Simulation summary

Compound; Space group; Case; Functional; Remark; Defect formation enthalpy with the Fermi energy at midgap [eV]
LiNbO3-type ZnTiO₃; -; Zn vacancy (V_Zn), growth conditions giving the lowest defect formation energy; r2SCAN with HSE06 band edges; -; 0.85
Sr2ZnPdO5; Cmc21; Sr on Zn's site, in equilibrium with the phases into which the crystal would decompose; r2SCAN with HSE06 band edges; further charges may be stable; 1.93
PbZrO4; I41/a; O vacancy, in equilibrium with the phases into which the crystal would decompose; r2SCAN with HSE06 band edges; further charges may be stable; 0.09
As3 Ga2 In1; Cc, no. 9; O dopant on an As site (O_As), Wyckoff site 4a, (x, y, z) = (0.36, 0.41, 0.11), atomic chemical potentials minimizing the defect formation energy; r2SCAN+rVV10 with HSE06 band edges; -; 1.85
ordered CdTe₀.₇₅S₀.₂₅; Pmm2, no. 25; S vacancy (V_S), growth conditions giving the lowest defect formation energy; r2SCAN+rVV10 with HSE06 band edges; -; 1.26
Ag4SiO4; P42/n; Cl on O's site, in equilibrium with the phases into which the crystal would decompose; r2SCAN with HSE06 band edges; further charges may be stable; 2.76
CdSbP; C2; As on P's site, in the growth that favours it most; r2SCAN+rVV10 with HSE06 band edges; -; -0.07
cristobalite-type BAsO₄; -; antisite As on the B sublattice (As_B), growth conditions giving the lowest defect formation energy; r2SCAN with HSE06 band edges; further charges may be stable; 2.10